formula, case, functional, remark, transition level above valence band of monoclinic HfO2 (+6/+5) [eV]
O vacancy with 2 N in place of 2 O beside it near the interface of monoclinic HfO2(001) on amorphous SiO2, "0.7 Å from interface 1, on the monoclinic HfO₂ side", HISS, one site in one model; involves a charge at which two N have bonded as N2 or its anion; the defect moves or rebonds away from this site; the same calculation in HSE06 missed its lab check, 0.75